Calculated properties

crystal; system; theory; remark; energy of the non-flat (heaped or upright) geometry referenced to the flat-lying geometry [eV]
adsorbed rhenium cluster of 3 atoms on clean GaN(10-10); non-reacted adsorption configuration; r2SCAN+rVV10; this method missed its lab check; 0.70
cluster of 5 zinc atoms on a (0001)-oriented 4H-SiC substrate passivated with one H per uppermost Si atom; non-reacted adsorption configuration; r2SCAN+rVV10; "this method missed its lab check; a larger cell may hold a lower, longer shape"; -0.34
Re_6/ML-MoTe2 (ML = monolayer); non-reacted adsorption configuration; HSE06+D3(BJ)//r2SCAN+rVV10; "the same calculation in r2SCAN+rVV10 missed its lab check; rests on an intact structure that is metastable against reacting with the surface; the program warned about an electronic state"; -3.06
antimony cluster of 3 atoms on Ru(0001) precovered with a complete H layer in fcc threefold hollows; non-reacted adsorption configuration; r2SCAN+rVV10; this method missed its lab check; 1.98
Sb_n cluster (n = 3) adsorbed on a 1T-phase HfS2 monolayer; non-reacted adsorption configuration; PBEsol; the same calculation in r2SCAN+rVV10 missed its lab check; 1.25